Formula & Space group & Case & Method & Result \\
\hline
CsSnGaF6 & P1, no. 1 & Ga_i^×, supercell size: 27 atoms & GGA-PBEsol & total spin magnetic moment of the cell 1 Bohr magnetons; highest spin moment of any atom 0.104 Bohr magnetons \\
D024 TiPd3 & - & Au_Pd (site 1 of 2), 2.78% Au substitution & GGA-PBEsol & DOS near EF (about ±0.4 eV) 0.541 states/eV per atom \\
CsO & Cmce & (110) surface, 8.0 Å film & HSE12s & computed minimum vertical band gap 1.991 eV \\
TaFe4In & F-43m, no. 216 & Va_In^×, supercell size: 24 atoms & TPSS & DOS near EF (about ±0.4 eV) 0.808 states/eV per atom; spin polarization around the Fermi energy -2.00 %; total spin magnetic moment of the cell 26.73 Bohr magnetons; highest spin moment of any atom 2.023 Bohr magnetons \\
Nb5Mo5Si6 & P1, no. 1 & - & GGA-PBEsol & DOS near EF (about ±0.4 eV) 0.576 states/eV per atom \\
SrLa2Ni9 & R-3m, no. 166 & Va_Ni^× (site 2 of 3), 36-atom supercell, elemental reference states & GGA-PBEsol & defect formation energy 0.6 eV \\
ordered Cs0.75K0.25HfTe2 & R3m, no. 160 & - & r²SCAN & atomic volume 34 A^3/atom \\
ordered Na0.25Li0.75S & C222, no. 21 & - & GGA-PBEsol & electron band mass 0.70 m₀ \\
Ti3Nb3Ge2Si & P-62m, no. 189 & - & r2SCAN+SOC & DOS near EF (about ±0.2 eV) 0.710 states/eV per atom \\
CrRu2(100) surface & C2/m, no. 12 & film 4.6 angstroms in thickness & r²SCAN & γ_surf 2.9 J/m2 \\
TiAgAl2 & I-4m2, no. 119 & - & v2-sregTM & DOS near EF (about ±0.4 eV) 0.793 states/eV per atom \\
ScMoO2 & R-3m & (10-10) surface, 3.5 Å film & rMS-RPBEl & work function φ 3.6 eV \\
PdAuIn4 & P4/mmm, no. 123 & Pd_Au^×, supercell size: 24 atoms & DFT-LDA & DOS near EF (about ±0.4 eV) 0.384 states/eV per atom \\
InAl7As8 & Pmm2 & Pb substituting for In, 1 in 4 & r2SCAN+rVV10 & computed max. energy gap near EF 1.044 eV; computed gap between the highest occupied and lowest unoccupied levels 0.000 eV \\
SrGeN2 & P21/c & - & GGA-PBEsol & bulk modulus B 96 GPa \\
ordered CdSnAs1.5Sb0.5 & C2, no. 5 & P_As (site 1 of 2), 1 out of 12 & r²SCAN & substitutional energy 0.1 eV \\
AuAg2 & Immm, no. 71 & - & GGA-PBEsol & E_f -0.1 eV/atom \\
Fe12B5Si & Immm, no. 71 & B_Fe^× (3-fold site), supercell size: 36 atoms & MGGAC & DOS near EF (about ±0.4 eV) 0.505 states/eV per atom; spin polarization around the Fermi energy -36.18 %; total spin magnetic moment of the cell 54.91 Bohr magnetons; highest spin moment of any atom 2.781 Bohr magnetons \\
scheelite ScVO4 & - & La_V, 1 out of 8 & GGA-PBEsol & total spin magnetic moment of the cell 2 Bohr magnetons; highest spin moment of any atom 0.251 Bohr magnetons \\
TaCl3Br & Immm, no. 71 & Va_Br^×, supercell size: 30 atoms & EV93 & total spin magnetic moment of the cell 1.013 Bohr magnetons; highest spin moment of any atom 0.255 Bohr magnetons \\
Pd6Au5Al & Immm & (001) surface, 18.7 Å film & HISS & computed band gap Eg 0.0 eV \\
CuClI(100) surface & P-1, no. 2 & film 12.0 angstroms in thickness & GGA-PBEsol & work function φ 6.1 eV \\
WRu2Al & Fm-3m, no. 225 & - & r²SCAN & DOS near EF (about ±0.4 eV) 1.034 states/eV per atom \\
Cd6ZnS7 & I-4m2, no. 119 & - & HSE & unit cell dimension a 4.106 Å; c 40.92 Å \\